Calculated properties

1. Ca2PdCu4Ge3 (P-4m2): DFT (r2SCAN) optical absorption per unit volume of a small spherical particle in water between 400 and 700 nm 27 μm²/μm³, optical absorption per unit volume of a small spherical particle in water between 700 and 1350 nm 5.6 μm²/μm³
2. NiBaGe3 (No. 107): DFT (r2SCAN) position of the reflectivity dip 460 nm, dip reflectivity R_dip 49 %
3. spinel iron indium sulfide: DFT (r2SCAN) average QTAIM atomic volume of Fe 14.2 Å3, average QTAIM atomic volume of In 14.8 Å3, average QTAIM atomic volume of S 26.7 Å3
4. FeHf2Sc (No. 63): DFT (r2SCAN) D(E_F) 0.95 per eV per atom
5. EuCaRb2P2 (No. 115): r2SCAN+rVV10 shifted to the HSE06 gap computed onset energy in excess of the band gap E_g 0.15 eV, photon energy at which the direct absorption coefficient reaches 10 μm⁻¹ 2.01 eV, α at 589 nm (direct transitions only) 14 per μm, limiting efficiency of a 0.5-micrometre-thick solar cell based on the direct absorption spectrum 26.7 %
6. Ti3CaSr2O9 (No. 123): hybrid DFT (HSE06) computed band gap E_g 3.4 eV
7. AuCd-type IrMo: DFT (r2SCAN) lightness in the CIE L*a*b* color space 80, a* (CIELAB colour) -1, yellowness (b*) -4, C* 4
8. HfCu2As2 (P-3m1): DFT (r2SCAN) elastic stiffness C11 205 GPa, elastic stiffness C12 83.5 GPa, elastic stiffness C13 81.2 GPa, elastic stiffness C33 186 GPa, elastic stiffness C44 37.3 GPa, elastic stiffness C14 13.3 GPa
9. UTeO6 (No. 14): DFT (r2SCAN) mean atoms-in-molecules (AIM) charge on U 3.14 e, mean atoms-in-molecules (AIM) charge on Te 3.54 e, mean atoms-in-molecules (AIM) charge on O -1.11 e
10. OsPa2Si2 (No. 71): DFT (r2SCAN) total DOS at the Fermi energy calculated with SOC 0.93 per eV per atom
11. Pd3NiTi2ZrAs4 (No. 6): DFT (r2SCAN) ρ × λ (worst axis) 219 ×10⁻¹⁶ Ω m²
12. C26H32N2NiO2S4 (No. 2): r2SCAN+rVV10 shifted to the HSE06 gap photon energy at which the direct absorption coefficient reaches 1 μm⁻¹ 3.33 eV, computed onset energy in excess of the band gap E_g 0.01 eV, photon energy at which the direct absorption coefficient reaches 10 μm⁻¹ 3.97 eV, α at 589 nm (direct transitions only) 0.00 per μm, limiting efficiency of a 0.5-micrometre-thick solar cell based on the direct absorption spectrum 1.6 %
13. RhBaSb (No. 198): r2SCAN+rVV10 computed band gap E_g 0.0 eV
14. PbIrZrLi (No. 216): r2SCAN shifted to the HSE06 gap α at 589 nm (direct transitions only) 0.00 per μm, limiting efficiency of a 0.5-micrometre-thick solar cell based on the direct absorption spectrum 12.1 %
15. RuCrGaO6 (No. 102), Ru-99 Mossbauer data: DFT (r2SCAN) Ru IS vs. Ru metal 0.10 mm/s, nuclear quadrupole coupling constant of ruthenium -0.27 mm/s, EFG tensor eigenvalue V_zz for Ru -3.42 ×10²¹ V/m², quadrupole asymmetry parameter for ruthenium 0.73
16. Ba2In7Ga (P-4m2): DFT (r2SCAN) optical absorption per unit volume of a small spherical particle in water between 400 and 700 nm 12 μm²/μm³, optical absorption per unit volume of a small spherical particle in water between 700 and 1350 nm 4.9 μm²/μm³
17. YCeCs2Se4 (No. 164): r2SCAN+rVV10 V/N 33 Å^3/atom
18. C11H10Cl2N2NiO (P-1): r2SCAN+rVV10 μ_Ni 1.56 Bohr magnetons
19. CsTlAg2Br6 (R3): hybrid DFT (HSE06) computed smallest valence-to-conduction band separation at the same k-point 1.13 eV, computed fundamental gap including spin–orbit effects 1.04 eV, computed SOC-corrected minimum direct gap 1.10 eV
20. Zn2Sm (No. 74): DFT (r2SCAN) reflectivity (450 nm) 45 %, reflectivity (550 nm) 53 %, reflectivity (633 nm) 58 %, reflectivity (650 nm) 58 %
21. ScZn3Na2F12 (No. 166): DFT (r2SCAN) saturation magnetization 0.025 T, spin polarisation at the Fermi level -24 %
22. Sr2NbMoO6 (C2/m): r2SCAN+U energy separation to the next valence band of the same spin 0.30 eV
23. Ti2InCl8 (No. 12): r2SCAN+U+rVV10 net magnetization 0.0 μ_B/atom
24. Ag2Y2TeSe3 (No. 8): r2SCAN+rVV10 silver 4d occupation number per atom 9.8, silver 4d band centre (filled states only, valence band top at zero) -4.02 eV, yttrium 4d occupation number per atom 1.8, tellurium 5s occupation number per atom 1.7, tellurium 5s band centre (filled states only, valence band top at zero) -11.11 eV, tellurium 5p occupation number per atom 4.7
25. RaSr2CoO5 (I4/mcm): r2SCAN+U V/N 16 Å^3/atom
26. MgCuGa (P-62m): DFT (r2SCAN) orbital-resolved DOS at E_F for Cu 3d (eV⁻¹ per Cu atom) 0.067, orbital-resolved DOS at E_F for Ga 4s (eV⁻¹ per Ga atom) 0.066, orbital-resolved DOS at E_F for Ga 4p (eV⁻¹ per Ga atom) 0.42
27. C8H10Cu2F4N4O2 (No. 14): r2SCAN+rVV10 compression modulus 31 GPa
28. TaNbVO6 (P-31c): r2SCAN+U Néel temperature 14 K, magnetic ordering temperature in the mean-field approximation 23 K, Curie–Weiss temperature -58 K, spin wave (SW) bandwidth W_SW 6.8 meV, maximum spin-wave velocity 4.3 km/s, velocity of the slowest spin waves 1.7 km/s
29. Mg4PdPt3 (R-3m): DFT (r2SCAN) ρ × λ (worst axis) 11.0 ×10⁻¹⁶ Ω m²
30. Al4W (No. 8): DFT (r2SCAN) elastic shear modulus 84.4 GPa, E-modulus 207 GPa, Poisson's ratio 0.23, crystallographic density D_x 6.12 g/cm3, bulk modulus B 125 GPa, universal anisotropy index A^U 0.31 [experimental value: density 6.04 g/cm³ (X-ray)]
31. Al4Si (No. 87): DFT (r2SCAN) average QTAIM atomic volume of Al 13.6 Å3, average QTAIM atomic volume of Si 22.8 Å3
32. Gd2SiO7C (No. 2): DFT (r2SCAN) Néel temperature 2.6 K, magnetic ordering temperature in the mean-field approximation 5.1 K, Curie–Weiss temperature -5.1 K, spin wave (SW) bandwidth W_SW 0.42 meV, maximum spin-wave velocity 0.15 km/s, velocity of the slowest spin waves 0.04 km/s